Within r2SCAN meta-GGA, a (110)-oriented SnCoRu2 surface (Fm-3m) (film thickness 6.5 Å) (remark: doubtful: it includes the strain energy of another functional's geometry) is found to have a surface energy of 1.72 J/m².

Neutral B(P) in BAlPSb (Pmm2) (calculated in a cell of 32 atoms) was studied in GGA-PBE (remark: doubtful: the result may have an error that comes from the set-up or the analysis), where its mean outward shift of the defect site's first shell of neighbours equals -0.208 Å.